Simulation summary

| compound | case | theory | result |
|---|---|---|---|
| gaseous SF2Br⁺ | singlet, cation of: bromodifluorosulfur | ωB97X-D3(BJ) | S-F distance (center to ligand) 1.530 Å; S-Br distance 2.088 Å; Br-S-F angle 102 degrees; F-S-F angle 99 degrees |
| gaseous SFBr | name: bromofluorosulfur | ωB97X-D3(BJ) | S-F distance 1.609 Å; S-Br distance 2.151 Å; Br-S-F angle 101 degrees |
| gaseous SF6 | name: sulfur hexafluoride | ωB97X-D3(BJ) | S-F distance (center to ligand) 1.571 Å; smallest F-S-F angle 90 degrees; largest F-S-F angle 180 degrees |
| gaseous SF⁻ | singlet, anion of: sulfur monofluoride | ωB97X-D3(BJ) | S-F distance 1.717 Å |
| gaseous SF | name: sulfur monofluoride | ωB97X-D3(BJ) | S-F distance 1.597 Å |